At the HSE06 on r2SCAN geometries level, a Zn atom (with a share of the trapped electrons; neighbours O at 1.97, 2.03 and 2.11 Å; nearest metal In at 2.71 Å; 2.46 Å from the defect) at an O vacancy holding one H (charge -1; as H on metal; the missing O was bonded to 1 Ga and 3 Zn; nearest metals Zn at 1.7 Å, Ga at 2.1 Å, Zn at 2.5 Å, Zn at 2.8 Å and In at 2.8 Å) in amorphous In-Ga-Zn oxide (In:Ga:Zn = 2:1:2) (remark: such values missed their lab check; a learned potential made the glass; it may ionize in a larger cell; metals trap two of the electrons, and in HSE06 such forms are almost never as stable as charge +1) shows a ⁶⁷Zn quadrupolar coupling constant C_Q of 34.9 MHz and a quadrupolar asymmetry parameter η_Q of 0.37.
According to r²SCAN, V_Si near the interface of a pseudomorphic Si0.75Ge0.25 epilayer on Si(001) (3.4 Å deep in Si0.75Ge0.25, measured from interface 1) (remark: one site in one model; shallow levels aren't counted; a nearby site is lower; a lower state of another sort isn't counted) has a charge state with minimum formation energy at the Si0.75Ge0.25 VBM of 0.00 e and a stable defect charge state at E_F = E_C of Si0.75Ge0.25 of -2 e.
According to PBEsol ΔSCF on r2SCAN+rVV10 geometries, a surface Hf atom (bonded to 4 O and 2 H; 0.8 Å below the adsorbate-free surface's top heavy atom) beside reacted Si2H6 (split into H5Si2 (on Hf and O) and H (on Hf)) on bare monoclinic HfO2(001) (coverage 0.95 per nm²) (remark: its lab check passed, but had no case like this; the surface is metastable, as it has a lower form; other products may be lower; less sure for a transition metal in a compound) has a Hf 4f7/2 chemical shift referenced to the substrate's own Hf 4f7/2 line of -0.16 eV.
According to r2SCAN+rVV10 with PBEsol's Born charges and ε∞, BaTiO3 perovskite (1 Mg_Ti + 1 O vacancy per 8 f.u.) (lowest-energy ordering found, stress-free Cm structure, pseudocubic setting with a ≤ b ≤ c, clamped single-domain response at 0 K) (remark: this method missed its lab check; seems to include a switch that may be irreversible; the cell is polar, so this may be a frozen ferroelectric's response) has an effective dielectric constant along the b axis over a ±1 MV/cm field range of 181, an induced polarisation along the b axis at 1 MV/cm, in the stiffer sense of 5.07 μC/cm², an energy-storage density W at E = 1 MV/cm (E ∥ b, stiffer polarity) of 2.26 J/cm³, a b-axis polarization induced by a 1 MV/cm field of the softer polarity of 26.75 μC/cm² and an energy storage density at 1 MV/cm along b, in the softer direction of 2.49 J/cm³.
At the ωB97M-V//ωB97X-D3(BJ) level, the gas-phase ion-pair formation e⁻ + MnCp(CO)(PH3) → MnCp(PH3)⁻ (as loosely held pieces) + CO⁺ + e⁻ (remark: not checked against measurements; a ground state's spin is unsure) shows a thermodynamic threshold energy at 0 K of 14.51 eV.
At the HSE06 level, an In dangling bond (backed by two P and one O) with added OH near the interface of Al2O3 on In-terminated InP(001) (in InP, 0.3 Å from the lower cation-terminated InP(001)/Al2O3 interface (no. 2)) (remark: one site in one model; the defect moves or rebonds away from this site; the site was built around H, so may be tight; a lower structure may be missing; the passivant also bonds to other atoms; not checked against measurements) shows a passivation reaction energy (exothermic negative), exchanging atoms with O2 and H2 gas molecules, Fermi level at mid-gap of InP of -2.79 eV and a passivation energy using H2O, liberating 1/2 H2, negative when exothermic, with E_F at gap centre of InP of -0.17 eV.
At the rev-vdW-DF2//r2SCAN+rVV10 level, the etch step (*CH2)Si(CH3)3 + H2O(g) → *CH3 + Si(CH3)3(OH)(g) (H2O breaking the last Si-C back bond) on α-cristobalite SiO2(101) with 4.9 single silanols per nm² (1.63 nm² cell) (remark: not checked against measurements) shows an adsorption energy E_ads before reaction (negative = exothermic) of -0.60 eV, an energy of reaction for infinitely separated reactants and products of -0.72 eV, a ΔE (separated reactants → adsorbed products) of -1.32 eV and a desorption energy of the gas-phase product of 0.60 eV.
At the LAK on r2SCAN geometries level, cubic SrTiO3 (Pm-3m) with Nb on 3.7% of the Ti sites (6.2×10²⁰ cm⁻³) (periodic array of neutral dopants, at the undoped r2SCAN lattice, no spin-orbit coupling) (remark: not checked against measurements; forms that distort the whole host were lower) shows a doping-induced valence band edge shift (aligned at the host cores) of -0.044 eV, an unfolded spectral weight of the valence band maximum of 100 %, a Nb character at the top of the valence band of 0.0 %, a doping-induced conduction band edge shift (aligned at the host cores) of 0.007 eV, a band-unfolding weight of the CBM state of 95 % and a Nb-projected weight of the conduction-band edge of 5.0 %.
According to DD-PBE0 on HSE06 geometries, the tin–sulfur complex (Sn_Si–S_Si) in diamond cubic elemental silicon (charge +1, spin 1/2, about C3v symmetry, nucleus: Si with 4 Si at 2.35 to 2.36 Å, 8.12 Å from the atom with the most spin, mean of 3 alike) (remark: probably depends on the cell's size; the isotropic part lacks core polarization) has an isotropic HFCC of ²⁹Si of -9.91 MHz and an axial component b of the ²⁹Si hyperfine tensor (A∥ = a + 2b) of -0.24 MHz.
At the HSE06 ΔSCF on r2SCAN+rVV10 geometries level, a Br atom (bonded to Zn of the surface; accepting 2 H bonds from S) of reacted HBr (split into Br (on Zn) and H (on S)) on zinc-blende ZnS(110) at 1 ML H2S (one per top Zn), a third of it split into SH and H (adsorbate coverage of 0.82 per nm²) (remark: not checked against measurements; the surface is metastable, as it has a lower form; other products may be lower) shows a Br 3d5/2 XPS chemical shift referenced to the Br atom bonded to H in the free HBr molecule of -4.12 eV.
At the r2SCAN+rVV10 level, cation-codoped polar orthorhombic HfO2 containing Y (9.38% of cation sites) and V (9.38% of cation sites) (stress-free, one Hf26Y3V3O64 SQS, homogeneous ferroelectric reversal along the tetragonal-mediated path) (remark: this method missed its lab check; real films switch at far lower fields) shows a homogeneous-switching coercive field from the path's steepest slope, forward of 25.4 MV/cm and an E_c,int from the path's maximum slope, backward direction of 15.4 MV/cm.
At the r²SCAN level, the silicon–cadmium complex (Si_Ga–Cd_Ga) in cubic gallium monophosphide (charge 0, Cs symmetry, atom: the defect's Si, with 4 P as neighbours) shows an Einstein frequency along the stiffest axis (all other atoms fixed) of 388 cm-1, an Einstein wavenumber along the intermediate principal axis (all other atoms fixed) of 370 cm-1 and an Einstein wavenumber along the softest principal axis (all other atoms fixed) of 362 cm-1.